crystal, case, method, remark, initial-state part of the S 2p3/2 shift (relative to S bonded to H and C in gaseous MeSH) [eV]
bare Ge(100) in the p(2×2) buckled-dimer reconstruction, "S atom (bonded to H and C, and to Ge of the surface) of intact adsorbed MeSH, at a coverage of 0.78/nm²", r2SCAN ΔSCF on r2SCAN+rVV10 geometries, not checked against measurements, 2.51